First-principles data

Within r²SCAN, NaHg5 intermetallic [Cmmm] is found to have a mean Bader effective charge QB of Na of 0.84 e and a mean Bader effective charge QB of Hg of -0.17 e. CrCu7 intermetallic [Fm-3m] was studied in r²SCAN, where its mean Bader effective charge QB of Cr equals 0.72 e and its mean Bader effective charge QB of Cu equals -0.10 e.